DFT results

crystal  symmetry  system  method  remark  M_tot(host cell + one Cu atom) − M_tot(host cell) [μB]
ordered Ge0.5Si0.5S2  I-4, No. 82  Cu_i  DFT (r2SCAN)  -  0.00
KNdO2  R-3m, No. 166  Cu_i  DFT (r2SCAN)  4f moments left out  1
β-cadmium diphosphide  P4_32_12, No. 96  Cu_i  DFT (r2SCAN)  -  0.00